First-principles data

[r2SCAN+rVV10] CdTh5Se4 (space group I4/m): magnetic moment per atom = 0.00 μB per atom
[PBEsol+DMFT at 600 K with a fixed double counting] Fe2Co3Sn (space group P-3m1), double counting: fixed, bands: pbesol, kelvin: 600: magnetic-ion PDOS normalized to the total DOS at the poorer DMFT gap edge (0 when the gap is absent or determined by a wide band) = 0.00 %, mean long-time local moment on iron in dynamical mean-field theory = 2.60 μB
[HSE06 with spin-orbit coupling] Pb9Ti5O28 (space group P-1): computed band gap = 2.33 eV
[r2SCAN+U] Cu3SiO4 (space group I-42m): D_calc = 5.30 g/cc, E_compound − E_competing phases = 104 meV atom⁻¹
[r2SCAN+rVV10] FeAlSb (space group P3m1): volume = 20.8 A^3/atom
[HSE06 hybrid DFT] wurtzite MnO (space group P63mc): computed lowest direct bandgap = 2.01 eV, D_calc = 4.46 g/cc [observed: MnO (manganosite, Fm-3m): density 5.364 g/cm³ (printed as specific gravity)]
[r2SCAN+rVV10] Hg2Zn3Te5 (space group I-42d): D_calc = 6.72 g/cc, E_compound − E_competing phases = 5 meV atom⁻¹, cohesive energy = 2.28 eV/atom
[r2SCAN+rVV10] BaBiVO5 (space group Cm): D_calc = 6.29 g/cc, E_compound − E_competing phases = 37 meV atom⁻¹, cohesive energy = 5.52 eV/atom
[r2SCAN+rVV10] Rb4Pb3Sn (space group I-4): shear modulus = 8 GPa, Young's modulus = 20.1 GPa
[r2SCAN meta-GGA] Mo3Mn (space group P4/mmm): D_calc = 9.49 g/cc, E_compound − E_competing phases = 117 meV atom⁻¹, cohesive energy = 4.91 eV/atom, total DOS at the Fermi energy = 0.80 per eV per atom
[r2SCAN meta-GGA] NaFe4Sb12 (space group P4/mmm): volume = 27.2 A^3/atom
[r2SCAN+rVV10] CuCoAuSe3 (space group Pm): volume = 17.3 A^3/atom
[r2SCAN meta-GGA] La8Fe4Ti4GeAsP2N12 (space group Pmm2): D_calc = 6.25 g/cc, E_compound − E_competing phases = -13 meV atom⁻¹, cohesive energy = 5.84 eV/atom, total DOS at the Fermi energy = 0.05 per eV per atom
[r2SCAN+rVV10] CuInXeBr4 (space group P2/c): magnetic moment per atom = 0.00 μB per atom
[r2SCAN+rVV10] BiSc2O5 (space group Immm): formation energy per atom = -2.66 eV/atom
[r2SCAN meta-GGA] YRh(BO3)2 (space group P2/c): magnetic moment per atom = 0.00 μB per atom
[r2SCAN meta-GGA] VBN2 (space group P63mc), (10-10) facet: WF = 3.73 eV
[r2SCAN meta-GGA] W3B (space group R-3c), (01-12) facet: E_surf = 2.94 J/m^2
[r2SCAN meta-GGA] WIr3Si4 (space group Pmc21): volume = 14.1 A^3/atom
[HSE06 hybrid DFT] PI3 (space group P63): computed lowest direct bandgap = 2.94 eV
[r2SCAN meta-GGA] NiP (space group Pbca): formation energy per atom = -0.47 eV/atom
[HSE06 hybrid DFT] LiZn2AlTe4 (space group I-42m): computed lowest direct bandgap = 2.62 eV
[r2SCAN meta-GGA] NaNi3Al4O12 (space group Amm2): D_calc = 3.92 g/cc, cohesive energy = 5.28 eV/atom
[r2SCAN meta-GGA] Zn3Mo2N4 (space group P-3m1): volume = 10.6 A^3/atom